DFT results

- Y₂RuNiGa₄ (space group Amm2): r²SCAN density of states within about 0.4 eV of the Fermi energy 0.567 states/eV per atom
- STO (SrTiO₃) (space group R3̄), (112̄0)-oriented surface, 5.4 Å film: GGA-PBEsol electron affinity 2.39 eV; vs expt.: SrTiO3 (perovskite, Pm-3m): electron affinity = 4.1 eV
- TiNb₂WC₂ (space group Pm), neutral Ti self-interstitial (Tiᵢ), 24-atom cell: r²SCAN density of states within about 0.4 eV of the Fermi energy 0.451 states/eV per atom
- B₄PAsSb₂ (space group R3m): GGA-PBEsol calculated largest gap near EF 0.432 eV, calculated energy gap between occupied and unoccupied states 0.432 eV